Simulation summary

[r2SCAN with HSE06 band edges] monoclinic indium titanium oxide (In2Ti2O7) in C2/m, N substituting for O, site multiplicity 4, Wyckoff letter i, coordinates 0.43, 0, 0.73: emission linewidth at 300 K for electron capture by the 0 charge state = 0.69 eV